Computed values

We ran r2SCAN on the (100) surface of Co23B6 (Fm-3m) and found that its surface energy γ is 2.7 J m-2.
We ran r2SCAN on the (110) surface of CoAl (P213) and found that its surface energy γ is 2.4 J m-2.